[DFT-PBEsol] orthorhombic ordered BeZnS1.5Te0.5 (Amm2), at 4 GPa: minimum optical phonon frequency ω_min at the Γ point (imaginary modes negative) = 69.28 cm-1, average ε∞ = 6.567, n_avg (long-wavelength limit, mean over directions) = 2.562
[r2SCAN+D3(BJ)] trigonal WTaS3Te (P3m1): minimum optical phonon frequency ω_min at the Γ point (imaginary modes negative) = 23.51 cm-1